Calculated properties

## amorphous SiO2 with 4.1 OH per nm², band of the O-H stretch of hydrogen-bonded OH bonded to Si (the higher in wavenumber of 2 such; one mode per cell) at the reacting site before the step O-H* + SiH3(NiPr2) → O-SiH3* + HNiPr2, 1.5 nm² cell
GGA-PBEsol results
remark: not checked against measurements; one small patch, and a learned potential made the glass; rough, from few k-points
integrated IR absorption intensity per cell, summed over both in-plane polarisations: 430 km/mol

## clean Si(001)-2×1, band of the wag of GeH2 bonded to Ge and Si (one mode per cell) at the reacting site after the step Ge2H6(g) → Ge2H5* + H* (at neighbouring atoms of two dimers in one row (bare Si and bare Si)), 2.4 nm² cell
r2SCAN+rVV10 results
remark: not checked against measurements; this method's intensities are noisy on Si and Ge, and weak ones by twofold or more; the product may have lower forms
out-of-plane IR intensity per cell: 35 km/mol

## GaN(0001) with 0.75 ML OH and 0.25 ML H$_{2}$O on the top-layer Ga atoms, band of the wag of OH2 bonded to Ga (mixed with the bend of OH bonded to Ga; the higher in wavenumber of 2 such; 2 modes per cell), in-plane cell area of 1.0 nm²
rev-vdW-DF2 results
remark: not checked against measurements; the slab has an unscreened polarization field
out-of-plane IR intensity per cell: 200 km/mol

## β-Si3N4(0001) with 6.0 NH2 and 6.0 NH per nm², band of the twist of CH2 bonded to two C (one mode per cell) at the reacting site after the step N-H* + Si(nPr)Cl3 → N-Si(nPr)Cl2* + HCl, 1.5 nm² cell
GGA-PBEsol results
remark: not checked against measurements; the product may have lower forms; rough, from few k-points
integrated IR absorption intensity per cell, summed over both in-plane polarisations: 1.3 km/mol

## hydroxylated (001) face of monoclinic-phase HfO$_{2}$ with bridge-bonded OH at an areal density of 7.6 nm⁻², band of the symmetric C-H stretch of CH3 bonded to Si (3 modes per cell) at the reacting site after the step O-H* + SiMe3(NMe2) → O-SiMe3* + HNMe2, in-plane cell area of 1.1 nm²
GGA-PBEsol results
remark: not checked against measurements; the product may have lower forms
out-of-plane IR intensity per cell: 1.1 km/mol

## AlN(10$\bar{1}$0) passivated with one NH$_{2}$ group on every outermost Al and one H atom on every outermost N, band of the umbrella of CH3 bonded to Si (3 modes per cell) at the reacting site after the step N-H* + SiMe3(NMe2) → N-SiMe3* + HNMe2, in-plane cell area of 0.9 nm²
GGA-PBEsol results
remark: not checked against measurements; the product may have lower forms
out-of-plane IR intensity per cell: 19 km/mol